{"formula": "RuH2 adsorbate on RuAl(100), Al-terminated", "xc": "rev-vdW-DF2", "remark": "this method missed its lab check", "formation energy (against Ru(s) and H2(g)) [eV]": 0.10}
{"formula": "amorphous InGaZnO4 of low density (5.24 g/cm³)", "case": "O atom (bonded to 2 In and 1 Zn at 1.90 to 2.09 Å), defect-free, quenched sample 5", "xc": "LAK on r2SCAN geometries", "remark": "such values missed their lab check; a learned potential made the glass", "quadrupole coupling C_Q of ¹⁷O [MHz]": 4.10}
{"formula": "CH2C(C)CHC(a) → CH2CCHC(a) + C(a) on the ruthenium (0001) surface", "xc": "harmonic transition-state theory on r2SCAN+rVV10//rev-vdW-DF2", "remark": "the same calculation in rev-vdW-DF2 missed its lab check on barriers", "log10 of the forward rate constant in s⁻¹ (200 °C)": -2.5, "log10 of the forward rate constant in s⁻¹ (300 °C)": 0.3, "log10 of the forward rate constant in s⁻¹ (400 °C)": 2.3, "log10 of the backward rate constant in s⁻¹ (300 °C, per site at unit coverages)": 0.1}
{"formula": "the gas-phase reaction SnH3Me → SnH2 + CH4", "xc": "transition-state theory on CCSD(T)//PBE0-D3(BJ)", "remark": "not checked against measurements", "log10 of the high-pressure rate constant in s⁻¹ (200 °C)": -11.1, "log10 of the high-pressure rate constant in s⁻¹ (300 °C)": -6.8, "log10 of the high-pressure rate constant in s⁻¹ (400 °C)": -3.7}
{"formula": "gas-phase reaction RuCp(dmpd) + NH3 → RuCp(NH2) + Hdmpd", "case": "dmpd: 2,4-dimethylpentadienyl", "xc": "transition-state theory on r2SCAN-D4//PBE0-D3(BJ)", "remark": "not checked against measurements; the saddle lies below the separated products; the barrier from the reactants' complex may be much higher", "log10 of the rate per molecule in s⁻¹ under 100 Pa of the co-reactant (200 °C)": -13.2, "log10 of the rate per molecule in s⁻¹ under 100 Pa of the co-reactant (300 °C)": -9.1, "log10 of the rate per molecule in s⁻¹ under 100 Pa of the co-reactant (400 °C)": -6.3}
{"formula": "SiHCl2 adsorbate on NiSi2(111), Si-terminated", "xc": "rev-vdW-DF2", "net Bader charge on the adsorbate [e]": -0.14, "work function change on adsorption (one adsorbate per 1.15 nm²) [eV]": 0.23, "highest harmonic wavenumber of the adsorbate [cm-1]": 2144}
{"formula": "acid dissociation CH6N⁺ ⇌ CH5N + H⁺ in water", "case": "ligand, in any protonation state: methylamine", "xc": "r2SCAN-D4/SMD//B3LYP-D4 with 12 explicit outer waters", "remark": "the method's mean absolute error on like measurements is 2.0 log units", "pKa at 25 °C": 8.4}
{"formula": "the transition state of the gas-phase ligand exchange Pt(CH3)2(cod) + BH3 → PtH(CH3)(cod) + BH2CH3", "case": "singlet path; cod: 1,5-cyclooctadiene", "xc": "ωB97X-D3(BJ)", "magnitude of the imaginary frequency [cm-1]": 214, "Pt-B distance (additional bond between the two reactants) [Å]": 2.52, "Pt-B Mayer bond order (additional bond between the two reactants)": 0.21, "total Hirshfeld charge on the first reactant's atoms [e]": 0.30}
{"formula": "aqueous-phase reaction of H2O with Si(OH)3-SiH3 (Si cluster model) that breaks the Si-Si bond", "case": "associative reaction in pure water with 2 more waters included explicitly", "xc": "DLPNO-CCSD(T)/CBS//B3LYP-D4 plus ωB97M-V/SMD solvation", "remark": "this method missed its lab check", "Gibbs energy of the reactant complex relative to the separated reactants (25 °C) [kJ/mol]": 17.3, "Gibbs energy of the first intermediate relative to the separated reactants (adduct, 25 °C) [kJ/mol]": 107.8, "Gibbs energy of the second intermediate relative to the separated reactants (adduct, 25 °C) [kJ/mol]": 74.3, "Gibbs energy of the third transition state relative to the separated reactants (Si-Si breaks, 25 °C) [kJ/mol]": 110.3, "Gibbs energy of the product complex relative to the separated reactants (25 °C) [kJ/mol]": -96.7}
{"formula": "SiH3Cl adsorbed on a bare TiN(100) slab", "case": "molecular adsorption, coverage 0.86 nm⁻²", "xc": "r2SCAN+rVV10", "remark": "this method missed its lab check; the program warned about an electronic state; at best metastable, as a reacted form is lower in r2SCAN+rVV10", "adsorption energy (negative if bound) [eV]": -0.86}
{"formula": "NH2 on β-Si3N4(0001) with 6.0 F and 6.0 NH per nm²", "case": "molecular adsorption, coverage 0.67 nm⁻²", "xc": "ωB97M-V//r2SCAN+rVV10", "remark": "not checked against measurements", "adsorption energy (negative if bound) [eV]": -0.36}
{"formula": "dissociative ionization of gaseous VO(NH2)2 into V(NH2)2 + O⁺ + 2 e⁻ by electron impact", "xc": "PBE0-D3(BJ)//ωB97X-D3(BJ)", "remark": "not checked against measurements", "thermochemical threshold energy at 0 K [eV]": 20.19}
{"formula": "gas-phase reaction AlH2(dmap) → AlH(CH3N(CH2)CH2CH(CH3)O) + H2", "case": "dmap: 1-dimethylamino-2-propoxide", "xc": "CCSD(T)//PBE0-D3(BJ)", "remark": "the same calculation in ωB97M-V missed its lab check", "reaction enthalpy at 298 K [kJ/mol]": 119.3}
{"formula": "isolated Mo adatom on Cu(100) whose top layer contains Mg at a fraction of 1/4", "xc": "transition-state theory on RPBE with r2SCAN+rVV10's prefactor", "remark": "not checked against measurements; the adatom is metastable, as it's lower once it enters or rearranges the surface; the added element's arrangement is assumed; the prefactor is assumed, and may be tenfold off", "rate per path of exchange with a surface atom (25 °C) [s⁻¹]": 1.6, "rate per path of exchange with a surface atom (100 °C) [s⁻¹]": 460, "rate per path of exchange with a surface atom (250 °C) [s⁻¹]": 300000, "rate per path of exchange with a surface atom (400 °C) [s⁻¹]": 1.1e+07}
{"formula": "cobalt monosilicide (CoSi)", "sg": "P213", "case": "substitutional iridium on the silicon site", "xc": "RPBE", "remark": "it's magnetic in only some functionals", "local magnetic moment of the Ir defect atom along the cell's [μB]": 0.00}
{"formula": "Ba2TiO4 in the Ruddlesden-Popper structure", "case": "single-domain (001) film, -2% epitaxial strain, I4/mmm phase, parent Ruddlesden-Popper axes a ≤ b, T = 0 K, fixed strain", "xc": "LDA", "remark": "the same calculation in r2SCAN+rVV10 missed its lab check", "permittivity between fields of ±1 MV/cm (normal to the film)": 21.9, "polarization induced by 1 MV/cm (normal to the film) [μC/cm²]": 1.85, "energy density stored at 1 MV/cm (normal to the film) [J/cm³]": 0.91}